{"compound": "gallium aluminum nitride GaAl2N3", "space_group": "P3m1", "system": "P3m1 order with 33% unlike pairs", "method": "PET-OMat-S (machine-learned potential)", "ΔH_f [eV atom⁻¹]": -1.14}
{"compound": "zirconium titanium nitride ZrTiN2", "space_group": "P4/mmm", "method": "RPBE", "remark": "doubtful: it includes the strain energy of another functional's geometry", "ΔH_f [eV atom⁻¹]": -1.49}
{"compound": "MgZnO2", "space_group": "Pmn21", "method": "PBE", "ΔH_f [eV atom⁻¹]": -2.02}
{"compound": "AuCuSn2 intermetallic", "space_group": "P-3m1", "method": "revPBE+D3(BJ)", "ΔH_f [eV atom⁻¹]": -0.07}
{"compound": "TiReS2Te2", "space_group": "P-6m2", "method": "PET-OMat-S (machine-learned potential)", "remark": "doubtful: it includes the strain energy of another functional's geometry", "ΔH_f [eV atom⁻¹]": -0.49}
{"compound": "NbOTe", "space_group": "Cmmm", "method": "SevenNet-0 (machine-learned potential)", "ΔH_f [eV atom⁻¹]": -1.26}
{"compound": "zirconium molybdenum telluride ZrMoTe8", "space_group": "P422", "method": "PBEsol", "ΔH_f [eV atom⁻¹]": -0.36}
{"compound": "magnesium zinc oxide Mg3ZnO4", "space_group": "Cm", "method": "PBE", "ΔH_f [eV atom⁻¹]": -2.36}
{"compound": "W2Zr2S5Se3", "space_group": "P3m1", "method": "r²SCAN+rVV10", "remark": "doubtful: it includes the strain energy of another functional's geometry", "ΔH_f [eV atom⁻¹]": -1.11}
{"compound": "Ni6BSi2", "space_group": "P-62m", "method": "revPBE", "remark": "doubtful: it includes the strain energy of another functional's geometry", "ΔH_f [eV atom⁻¹]": -0.46}
{"compound": "BaCuSnTe4", "space_group": "I-4", "method": "PBEsol", "remark": "doubtful: it includes the strain energy of another functional's geometry", "ΔH_f [eV atom⁻¹]": -0.47}
{"compound": "Tl3I2Br", "space_group": "P-6m2", "method": "PBEsol", "remark": "doubtful: it includes the strain energy of another functional's geometry", "ΔH_f [eV atom⁻¹]": -0.75}